DFT results

At the RPBE at r2SCAN's lattice level, the H_i defect in zircon-type HfO4Si (q = -1, point group C_2h) shows an interatomic distance d_H–Si from the defect H, averaged over 2 adjacent Si atoms of 1.604 Å. At the r²SCAN level, O on C's site next to interstitial H in 4H-SiC (P63mc) (4H polytype, charge -1, C1 symmetry) shows an interatomic distance d_H–Si from the defect H, averaged over 2 adjacent Si atoms of 1.626 Å, a smallest bond length r(O–Si) at the defect centre of 1.625 Å and a net integrated spin magnetization of 0 Bohr magnetons. At the HSE06 at r2SCAN's lattice level, interstitial Fe next to interstitial H in diamond cubic Si (Fd-3m) (charge +2, Cs symmetry) (remark: further local modes may be missing) shows a ⟨d(H–Si)⟩ (defect H, 2 neighbors, 64-site cell, 1 k-point) of 1.589 Å.